Computed values

Sc2Mg2C (space group P-3m1) by r2SCAN -> average surface energy γ_avg of the Wulff particle 0.97 J/m^2, area fraction of the dominant facet family in the Wulff shape 32 %, ECS flatness 1.2, elongation of the crystal's equilibrium form 1, sphericity of the Wulff shape 0.90, formation energy at a particle size of 5 nm -0.195 eV per atom
La3PdCu3 (space group Cmcm, no. 63) by r2SCAN -> enthalpy of formation -0.32 eV per atom
Zn5In2S8 (space group I-4m2, no. 119) by LDA -> donor level depth EC − ED (hydrogenic model) 24.9 meV, aB* of a hydrogen-like donor 29.2 Å, static dielectric constant for point-charge screening 9.9
DyScSb (space group P4/nmm) by r2SCAN -> shear modulus 47 GPa, modulus of elasticity in tension 117 GPa
Ag7CoSb8S8 (space group P1) by r²SCAN+rVV10 -> crystal density 5.51 g cm⁻³, energy relative to competing phases 105 meV atom⁻¹, E_coh 3.19 eV per atom
Cu7Zn4Ge (space group Cmmm) by r²SCAN+rVV10 -> crystal density 8.77 g cm⁻³, energy relative to competing phases 35 meV atom⁻¹, E_coh 3.36 eV per atom, density of states at the Fermi level 0.22 per eV per atom
ZnNiGe2O6 (space group C2/c, no. 15) by r²SCAN+U -> enthalpy of formation -1.75 eV per atom
Ti6In2O (space group C2/m, no. 12) by r2SCAN -> bulk modulus 118 GPa
Hf2BBi (space group P63/mmc, no. 194), B(i) defect by r2SCAN -> binding energy of a single interstitial B atom -1.42 eV, volume occupied by a single inserted B atom 8.5 Å³, change in total magnetic moment of the cell on adding one B atom 0.00 μ_B
NiZr12Sn3O32 (space group P1, no. 1) by PBE0 -> volume per atom 11.6 Å^3/atom
Ca3Pt2 (space group R-3, no. 148), neutral v(Ca) defect, at the Ca-rich extreme by r2SCAN -> E_f 1.85 eV
(0 0 1)-oriented HoTiGe surface (space group P4/nmm, no. 129) by r2SCAN (remark: on (001), next to Ho) -> energy of dissociatively adsorbed H2 with adjacent fragments, using the r²SCAN functional -0.43 eV
indium monosulfide (space group I4/mmm, no. 139) by r2SCAN -> crystal density 5.46 g cm⁻³, energy relative to competing phases 44 meV atom⁻¹, E_coh 3.34 eV per atom [expt.: InS (Pnnm): density = 5.18 g/cm³]
Ca6ThO8 (space group Fm-3m, no. 225) by HSE06 -> calculated Eg^dir 5.28 eV, calculated band gap with SOC 4.80 eV, crystal density 4.28 g cm⁻³, energy relative to competing phases 146 meV atom⁻¹
alpha'-Sr2SiO4 (space group Pnma) by DD-r²SCANH with spin-orbit coupling -> calculated band gap 8.06 eV
NiFeGaO4 (space group P4122) by r2SCAN -> shear modulus 81 GPa, modulus of elasticity in tension 214 GPa
Sr2HfS4 (space group Pbam, no. 55) by r2SCAN -> magnetic moment 0.00 Bohr magnetons per atom
AgHf14ZrO32 (space group P1, no. 1) by r2SCAN (remark: the magnetic order is undecided) -> magnetic moment 0.02 Bohr magnetons per atom
Ti2TaO6 (space group C2/m, no. 12) by r²SCAN+U -> enthalpy of formation -3.21 eV per atom
Ca8Y (space group I4/mmm, no. 139) by PBEsol -> bulk modulus 19 GPa
Sm2GaTe (space group R-3m, no. 166) by r2SCAN -> enthalpy of formation -1.15 eV per atom
CdGaON (space group Pca21, no. 29), shells: N 2p O 2p by PBEsol-1/2 on N 2p and O 2p -> minimum direct gap minus band gap in PBEsol-1/2 on N 2p and O 2p 0.00 eV
Ag16Sn7WTe8S16 (space group Fmm2) by r²SCANh -> volume per atom 27.1 Å^3/atom
Cu6ZnSi (space group P-6m2, no. 187) by r2SCAN -> bulk modulus 159 GPa